DFT results

With r²SCAN, we obtain for K₃PaSi₂O₈ (#164) a principal component of the electric field gradient at the protactinium site of -7.51 ×10²¹ V/m², a (V_xx − V_yy)/V_zz at the Pa site of 0.00, a principal component of the electric field gradient at the silicon site of -3.93 ×10²¹ V/m² and a (V_xx − V_yy)/V_zz at the Si site of 0.00.

Calculations on Li5Zn2Al2 (P-3m1) with r²SCAN yield a principal component of the electric field gradient at the zinc site of 2.43 ×10²¹ V/m², a (V_xx − V_yy)/V_zz at the Zn site of 0.00, a magnitude of the Zn quadrupole coupling constant of 7.16 MHz, a position of the highest-frequency peak in the zinc NQR spectrum of 2.15 MHz, a principal component of the electric field gradient at the aluminum site of 0.51 ×10²¹ V/m² and a (V_xx − V_yy)/V_zz at the Al site of 0.00.

Calculations on Rh₂Cu₂Zn₃ (#166) with r²SCAN yield a principal component of the electric field gradient at the rhodium site of -3.30 ×10²¹ V/m², a (V_xx − V_yy)/V_zz at the Rh site of 0.00, a principal component of the electric field gradient at the copper site of -1.55 ×10²¹ V/m², a (V_xx − V_yy)/V_zz at the Cu site of 0.00, a magnitude of the Cu quadrupole coupling constant of 8.23 MHz and a position of the highest-frequency peak in the copper NQR spectrum of 4.11 MHz.

Calculations on Li₆Zr₂O₇ (#15) with r²SCAN yield a principal component of the electric field gradient at the zirconium site of -3.00 ×10²¹ V/m², a (V_xx − V_yy)/V_zz at the Zr site of 0.05, a magnitude of the Zr quadrupole coupling constant of 12.8 MHz and a position of the highest-frequency peak in the zirconium NQR spectrum of 3.83 MHz.

Calculations on HgBiAs (#160) with r²SCAN+rVV10 yield a principal component of the electric field gradient at the bismuth site of -12.1 ×10²¹ V/m², a (V_xx − V_yy)/V_zz at the Bi site of 0.00, a magnitude of the Bi quadrupole coupling constant of 123 MHz, a position of the highest-frequency peak in the bismuth NQR spectrum of 20.5 MHz, a principal component of the electric field gradient at the arsenic site of -0.69 ×10²¹ V/m² and a (V_xx − V_yy)/V_zz at the As site of 0.00.

Calculations on In2SnGeBr6 (P4mm) with r²SCAN+rVV10 yield a principal component of the electric field gradient at the indium site of 0.27 ×10²¹ V/m², a (V_xx − V_yy)/V_zz at the In site of 0.92, a magnitude of the In quadrupole coupling constant of 5.07 MHz, a position of the highest-frequency peak in the indium NQR spectrum of 0.784 MHz, a principal component of the electric field gradient at the tin site of -3.88 ×10²¹ V/m² and a (V_xx − V_yy)/V_zz at the Sn site of 0.00.

Calculations on LiInNb₃Cl₉ (#2) with r²SCAN yield a principal component of the electric field gradient at the lithium site of -0.04 ×10²¹ V/m², a (V_xx − V_yy)/V_zz at the Li site of 0.80, a magnitude of the Li quadrupole coupling constant of 0.039 MHz, a position of the highest-frequency peak in the lithium NQR spectrum of 0.021 MHz, a principal component of the electric field gradient at the indium site of -2.95 ×10²¹ V/m² and a (V_xx − V_yy)/V_zz at the In site of 0.41.

Calculations on AgCu₂TaSe₄ (#111) with r²SCAN+rVV10 yield a principal component of the electric field gradient at the tantalum site of 10.1 ×10²¹ V/m², a (V_xx − V_yy)/V_zz at the Ta site of 0.00, a magnitude of the Ta quadrupole coupling constant of 778 MHz, a position of the highest-frequency peak in the tantalum NQR spectrum of 167 MHz, a principal component of the electric field gradient at the selenium site of -6.52 ×10²¹ V/m² and a (V_xx − V_yy)/V_zz at the Se site of 0.07.

Calculations on CaGe₃Cl₈ (#8) with r²SCAN+rVV10 yield a principal component of the electric field gradient at the calcium site of -1.06 ×10²¹ V/m², a (V_xx − V_yy)/V_zz at the Ca site of 0.27, a magnitude of the Ca quadrupole coupling constant of 1.05 MHz and a position of the highest-frequency peak in the calcium NQR spectrum of 0.223 MHz.

With r²SCAN+rVV10, we obtain for K₃SnSe₃ (#14) a principal component of the electric field gradient at the tin site of -5.28 ×10²¹ V/m² and a (V_xx − V_yy)/V_zz at the Sn site of 0.17.

Calculations on Ba₃AuP (#11) with r²SCAN+rVV10 yield a principal component of the electric field gradient at the phosphorus site of 0.65 ×10²¹ V/m² and a (V_xx − V_yy)/V_zz at the P site of 0.01.

With r²SCAN, we obtain for Sr₅Ag₄Zn (#123) a principal component of the electric field gradient at the zinc site of 0.58 ×10²¹ V/m², a (V_xx − V_yy)/V_zz at the Zn site of 0.00, a magnitude of the Zn quadrupole coupling constant of 1.70 MHz and a position of the highest-frequency peak in the zinc NQR spectrum of 0.510 MHz.